[PBE] TiCd2GeO6 (space group R3), (0001) biaxial strain, ε = +2%: perpendicular strain ε_⊥ along the (0001) normal = -1.734 %
[PET-OMat-S (machine-learned potential)] HfGe2TiO8 (space group C2/m), (010) biaxial strain, ε = +2%: mean atomic volume = 11.1 Å^3/atom